Crystal, Symmetry, System, Method, Remark, Result
gas-phase dissociation ScHEt2 → ScEt2 + H, -, -, ωB97M-V//ωB97X-D3(BJ), not checked against measurements, bond dissociation energy at 0 K 3.29 eV
bare Ru(0001), -, "dicarbonyl(cyclopentadienyl)cobalt adsorbed, 1.01 nm² cell", rev-vdW-DF2//r2SCAN+rVV10, this method missed its lab check on desorption, molecular adsorption energy (negative if bound) -3.34 eV
Al(CH₃CH(CH₂)CH₃)Cl adspecies on (110)-oriented IrAl ending in a mixed Al/Ir layer, -, -, r2SCAN+rVV10//rev-vdW-DF2, the same calculation in rev-vdW-DF2 missed its lab check, "formation energy (against Al(s), CH4(g), HCl(g) and H2(g)) -0.52 eV"
Si(100)-(2×1):H with one H per dimer atom, -, "reaction MoO2Br2 → MoO2Br* + Br* (opening one of the surface's Si-Si bonds), 1.18 nm² cell, gas at 10 Pa", transition-state theory on optB88-vdW//r2SCAN+rVV10, r2SCAN+rVV10 missed its lab check on sticking probabilities; a lower path may exist; with estimated vibrations, log10 of the rate constant of the reaction from the adsorbed state in s⁻¹ (250 °C) -4.8
"CF₂ on OH-terminated 4H-SiC(0001), all top-layer Si dangling bonds capped by OH", -, "coverage 1.02 per nm², intact", HSE06-D3//r2SCAN+rVV10, "not checked against measurements; an idealized termination; at best metastable, as a reacted form is lower in r2SCAN+rVV10", adsorption energy (negative if bound) -0.27 eV
gas-phase dissociation InMe2(tBu) → InMe2 + tBu, -, -, B2GP-PLYP-D3(BJ)//ωB97X-D3(BJ), not checked against measurements, bond dissociation energy at 0 K 2.20 eV
SrTiO₃-based perovskite alloy with 1 Ga on the Ti sublattice and 1 F on the O sublattice per 8 formula units, -, "lowest arrangement found, stress-free, space group Pm, pseudocubic axes a ≤ b ≤ c", DFT (LDA), not checked against measurements, lattice constant a 3.833 Å; lattice constant b 3.865 Å; lattice constant c 3.867 Å; volume per formula unit 57.29 Å³; mean bond angle at the anions that join octahedra 170.1 degrees
"m-phase HfO₂ (space group P21/c) with 12.5% Si on the cation sublattice in a clustered, adjacent-site configuration", -, "stress-free, Hf28Si4O64 cell", r2SCAN+rVV10, the monoclinic phase is strongly distorted, density 9.547 g/cm³; effective polar phonon frequency 293 cm-1
gas-phase dissociative ionization e⁻ + Nb(NtBu)Cl3 → Nb(NtBu)Cl2 + Cl⁺ + 2 e⁻, -, -, ωB97M-V//ωB97X-D3(BJ), not checked against measurements, thermochemical threshold energy at 0 K 17.50 eV
clean (110) surface of RuAl, -, "surface Ru atom (bonded to 6 Al and 4 Ru, and to N of the adsorbate; 0.2 Å above the adsorbate-free surface's top heavy atom; one of 2 alike) beside intact adsorbed Zr(NMe2)4, coverage 1.00 per nm²", RPBE ΔSCF on r2SCAN+rVV10 geometries, "its lab check passed, but had no case like this", core-level Ru 3d5/2 binding-energy shift (relative to the substrate's own line) 0.30 eV
Si vacancy defect near the (001) Si/Si₄O₅N₂ interface, -, "1.8 Å into the Si from interface 2, at a site bonded to 4 Si", DFT (r2SCAN), one site in one model; one charge is only metastable; includes a wider rearrangement of the stack; not converged with the cell's size; the same calculation in HSE06 missed its lab check, transition level above valence band of Si (+2/+1) -0.42 eV; transition level above valence band of Si (+1/0) -0.21 eV; transition level above valence band of Si (-1/-2) 1.00 eV
gas-phase dissociative electron attachment e⁻ + Si(OH)(OMe)3 → Si(OMe)3⁻ + OH, -, -, ωB97M-V//ωB97X-D3(BJ), not checked against measurements, thermochemical threshold energy at 0 K 4.41 eV
oxygen-vacancy–fluorine complex near the interface of an amorphous SiO₂ film on amorphous InGaZnO₄, -, 1.2 Å into the amorphous InGaZnO4 from interface 2, hybrid DFT (HSE06), one site in one model, "net spin moment (charge state +1) 0.00 μB; length of the F atom's shortest bond, to In (charge state +1) 2.18 Å; intrinsic atomic orbital (IAO) charge of the F atom (charge state +1) -0.53 e"
"amorphous mixed oxide of indium, gallium and zinc in the atomic proportions 1:1:2", -, "O atom (bonded to 2 In and 1 Zn; 3.23 Å from the defect) at an O vacancy holding one H (charge +1; as H on metal; the missing O was bonded to 1 In and 2 Zn; nearest metals Zn at 1.8 Å, Zn at 1.9 Å, In at 2.8 Å, Zn at 2.8 Å and Zn at 3.3 Å)", DFT (r2SCAN), "not checked against measurements; a learned potential made the glass; without the cell's charged background, about 0.2 eV higher per unit of positive charge; with the core hole its sign may differ", initial-state O 1s binding-energy shift (relative to its element's mean in the defect-free film) -0.08 eV; initial-state O 1s binding-energy shift (relative to the same atom without the defect) 0.36 eV
densified glassy SiO₂, -, "one He atom, at one cell's bottleneck, in a ring of 8 Si and 8 O atoms, centred 1.91 Å from the nearest atom of the undisturbed glass, closest contact He to O 2.16 Å, at the transition state", r2SCAN+rVV10, the glass is a bond-switching model, harmonic wavenumber of the guest with the glass held still (highest mode) 590 cm-1; harmonic wavenumber of the guest with the glass held still (2nd highest mode) 300 cm-1
F migration along a Σ3 [11̄0](111) symmetric tilt boundary of bcc-W, -, -, RPBE, the same calculation in r2SCAN missed its lab check, energy of the substitutional F above the most stable state of F there 0.51 eV; energy of the interstitial F above the most stable state of F there 0.00 eV
La in place of Zr paired with a vacancy of O at the 180° domain wall on (100) in polar orthorhombic (Pca21) ZrO2, -, "with the tetragonal pattern reversed and the polar layers in register, charge +1, defect at (0, 0, 0) and (0.25, -0.25, -0.25) of the non-polar parent's cell, 3-fold O site, one defect per 51 Å² of wall", LDA on r2SCAN+rVV10 geometries, "not checked against measurements; the wall slides freely from some places; the wall is held partway through a step, so it depends on the defects' spacing; uncorrected for its images' field, which can attract the wall", binding energy to the wall (positive if they attract) 0.788 eV
the aqueous cleavage of the Si-C bond of Si(OH)2F-CH3 (a cluster model of a low-k organosilicate) by HF, -, "3 further explicit waters, etchant at 1 mol/L, an alternative to the lowest path found, associative path", ωB97M-V/SMD//B3LYP-D4, this method missed its lab check, Gibbs energy barrier at 25 °C (largest rise from the reactants or any minimum reached first) 151.9 kJ/mol
gas-phase reaction MoO2Br2 + SiH(NH2)3 → MoH(O)2Br + SiBr(NH2)3, -, second reactant: a molecular model of a hydride on nitride; surface modeled: silicon nitride, transition-state theory with Eckart tunneling on PBE0-D3(BJ)//ωB97X-D3(BJ) (ωB97X-V for some structures), "not checked against measurements; another of the model's groups binds in the highest saddle, which may lie too low", "log10 of the rate constant in cm³ molecule⁻¹ s⁻¹ (100 °C, high-pressure limit) -18.9; log10 of the rate constant in cm³ molecule⁻¹ s⁻¹ (200 °C, high-pressure limit) -18.4; log10 of the rate constant in cm³ molecule⁻¹ s⁻¹ (300 °C, high-pressure limit) -18.0; log10 of the rate constant in cm³ molecule⁻¹ s⁻¹ (400 °C, high-pressure limit) -17.7"
NbH(g) + e⁻ → Nb⁻(g) + H(g), -, -, ωB97M-V//ωB97X-D3(BJ), not checked against measurements; an atom's spin-orbit lowering may be too small, thermochemical threshold energy at 0 K 1.96 eV
cubic Ge, "Fd3̄m, no. 227", "under a constant hydrostatic pressure of 4 GPa, in tension along [100], other stresses relaxed, stress and strain counted from the hydrostatic state", DFT (r2SCAN), -, volume change (at 1% tensile strain) 0.4 %; volume change (at 2.5% tensile strain) 1.1 %; volume change (at 5% tensile strain) 2.3 %; volume change (at 7.5% tensile strain) 3.5 %; volume change (at 10% tensile strain) 4.9 %; volume change (at 12.5% tensile strain) 6.2 %
cubic Ir, "Fm3̄m, no. 225", "Co diffusion by exchange with a vacancy, on Ir's site, paired with a vacancy of Ir", RPBE on r2SCAN geometries, the same calculation in r2SCAN missed its lab check on differences between solutes, activation energy of diffusion with equilibrium vacancies 3.72 eV; activation energy of diffusion at a fixed vacancy concentration 2.24 eV
(2̄01) slab in vacuum with 8 cation layers cleaved from bulk θ-Al₂O₃ (space group C2/m), -, "indexed on a 11.8 × 2.9 × 5.6 Å cell, bare", r2SCAN+rVV10, the same calculation in HSE06 missed its lab check; the k-mesh can miss a band edge, "ionisation energy (from the bulk band edge, mean of both faces) 8.29 eV"
sinoite (Si₂ON₂), -, "Sb_Si center, with the pure elements as reservoirs", r2SCAN with HSE06 band edges + a polaron self-interaction correction, not converged with the cell's size; not checked against measurements, formation energy with Fermi level in mid gap 6.66 eV; most stable charge with Fermi level in mid gap 0.00 e
aniline adsorbed on bare α-MoO3(010), -, "coverage 0.77 per nm², intact", r2SCAN+rVV10, "the gap nearly closes, so it's sensitive to the cell and method", deformation energy of the surface 0.07 eV; deformation energy of the adsorbate 0.07 eV; interaction energy of the deformed adsorbate and surface -0.90 eV; nonlocal dispersion term of the adsorption energy -0.29 eV
clean (110) surface of NiAl, -, "C atom (in a molecule with no bond to the surface; bonded to 3 C and Ru; one of 2 alike) of intact adsorbed Ru(EtCp)2, coverage 1.08 per nm²", RPBE ΔSCF on r2SCAN+rVV10 geometries, not checked against measurements; the hole is probably overscreened in this small cell, "core-level C 1s binding-energy shift (relative to C bonded to 3 C and Ru in gaseous Ru(EtCp)2, after adding the adsorbate-free surface's work function) -0.56 eV"
ZnO, -, "N_O–F_O complex, charge 0, Cs symmetry, local vibrational mode: the 2nd highest of 4", HSE06 at r2SCAN's lattice, "its lab check passed, but had no case like this", "harmonic wavenumber (72-site cell, one k-point) 664 cm-1"
interstitial hydrogen in amorphous indium gallium zinc oxide (In:Ga:Zn = 2:3:1), -, "174-atom sample no. 4, Fermi level at the conduction band minimum, against ½H2", DFT (r2SCAN), a learned potential made the glass; not checked against measurements, "formation energy at the most stable site (charge +1) -1.24 eV; formation energy at the most stable site (charge -1, counting only the hydride at -1) 0.80 eV"
ReF₅···HF product complex formed by gas-phase abstraction from ReF₆ by atomic hydrogen, -, triplet, ωB97X-V, -, total Hirshfeld charge on the first reactant's atoms -0.28 e; net spin population on the first reactant's atoms 2.00
B substituting for Si at the (112)[1-10] symmetric tilt grain boundary in C11b MoSi2, -, one solute atom per 0.82 nm², DFT (r2SCAN), not checked against measurements, Rice-Wang change in the work of separation per solute atom (negative if embrittling) (solute at its most stable site on either fracture surface) 0.74 eV; change in the work of separation per area (solute at its most stable site on either fracture surface) 0.14 J/m²; free-surface segregation energy from a substitutional site in bulk MoSi2 (negative if bound) (solute at its most stable site on either fracture surface) -0.60 eV
gas-phase reaction Ti(NH2)3(NMe2) → Ti(NH2)2(NMe2) + NH2, -, -, a collision-limit estimate on r2SCAN-D4//PBE0-D3(BJ), not checked against measurements, log10 of an upper bound on the high-pressure rate constant in s⁻¹ (200 °C) -21.5; log10 of an upper bound on the high-pressure rate constant in s⁻¹ (300 °C) -14.6; log10 of an upper bound on the high-pressure rate constant in s⁻¹ (400 °C) -9.7
"(Li, Y)-codoped w-ZnO with Li on 4.17% and Y on 4.17% of cation sites", -, "stress-free, one quasi-random Zn44Li2Y2O48 cell, single domain", DFT (r2SCAN), the same calculation in r2SCAN+rVV10 missed its lab check, "piezoelectric constant d33 17.3 pm/V; piezoelectric constant d31 -8.1 pm/V; piezoelectric constant d15 -13.4 pm/V; piezoelectric constant d33,f of a clamped film (along c) 8.02 pm/V"